TiNbMo4Ru2 (space group R-3m) / PET-MAD-S 1.6 (machine-learned potential) / heat of formation 0.02 eV atom⁻¹
Sc4Ni4GaSi3 (space group P2/m) / PET-OMat-S (machine-learned potential) / K_0 123 GPa